Calculated properties

Task: estimate the hybrid DFT (HSE06) result for Zn2I3F (Cmc2_1).
Answer: average volume per atom 44.3 Å³ per atom